formula  theory  remark  hole barrier [eV]
Fm-3m Al(111) on Fm-3m PbSe(111), fit 3  r²SCAN+rVV10 with HSE06 band edges  this method failed a lab check: a barrier's change between two metals on one substrate  0.0853
4H-SiC with an Al₀.₉La₀.₁O₁.₅ overlayer  r²SCAN with hybrid band edges  a learned potential made the glass  2.66